Calculated properties

1. Cu<sub>2</sub>NiSn<sub>3</sub>S<sub>8</sub> in R-3m, no. 166: r²SCAN formation energy per atom -0.50 eV/atom
2. C15H21BrO2 in P21: r2SCAN+rVV10 E<sub>hull</sub> 132 meV/atom, cohesive energy of the solid 4.60 eV/atom, mass per unit volume 1.60 g cm⁻³
3. Ce<sub>2</sub>AuP<sub>2</sub>O in P-1, no. 2: r²SCAN first-order pressure coefficient of the electronic gap -33.8 meV/GPa, computed ∂E<sub>g</sub>/∂(ln V) 2.76 eV, computed direct band gap deformation potential ∂E<sub>g</sub>,dir/∂ln V 2.50 eV, fractional change in magnetic moment per fractional change in volume 0.23, B 81.7 GPa
4. IrTlPbH<sub>6</sub> in P3m1, no. 156: r2SCAN shifted to the HSE06 gap zero-frequency electronic refractive index 2.57, ε<sub>∞</sub> 6.63, 589 nm refractive index 2.79, long-wavelength refractive-index anisotropy 0.183, birefringence at a wavelength of 589 nm 0.197, Abbe number V<sub>d</sub> 7.8
5. Pd<sub>12</sub>Au<sub>3</sub>Bi in P4/mmm, no. 123: r²SCAN magnetization M 0.07 μ_B/atom
6. SrMgP<sub>3</sub>O<sub>2</sub>N<sub>5</sub> in P2<sub>1</sub>/c, no. 14: r²SCAN unsigned quadrupole coupling constant (QCC) of Mg 7.60 MHz, highest nuclear quadrupole resonance frequency of magnesium 2.17 MHz
7. ZrNiZn<sub>2</sub> in F-43m, no. 216: r²SCAN imaginary part of the interband dielectric function at 3 eV 18, imaginary part of the interband dielectric function at 5 eV 11
8. Tl2AgF8 in C2/m: r²SCAN highest spin moment in any atom-centred sphere 0.55 μ_B
9. Ag<sub>5</sub>SnSe<sub>6</sub> in C2/m, no. 12: r²SCAN ρλ figure of merit along the worst transport axis 32.8 ×10⁻¹⁶ Ω m²
10. Zn2PdF6 in P-31m: r²SCAN E(VB) − E(VB−1) in the spin channel of the valence-band maximum 0.00 eV
11. YRhH<sub>6</sub> in R-3m, no. 166: r2SCAN shifted to the HSE06 gap zero-frequency electronic refractive index 2.64, ε<sub>∞</sub> 6.97, 589 nm refractive index 2.86, long-wavelength refractive-index anisotropy 0.119, birefringence at a wavelength of 589 nm 0.172, direct-transition absorption onset at α = 1 × 10⁴ cm⁻¹ 2.96 eV
12. C<sub>3</sub>H<sub>5</sub>ClCu<sub>2</sub>N<sub>4</sub>S in C2/c, no. 15: r2SCAN+rVV10 hole effective mass at 15 degrees from the direction perpendicular to the ab plane 14 m_0, valence-band hole effective mass at an angle of 15° to a 44 m_0